r²SCAN run on CaHPO4 (P1) finished: hole effective mass along a direction 10° from [11−1] = 7.9 m₀, hole effective mass along a direction 13° from [111] = 26 m₀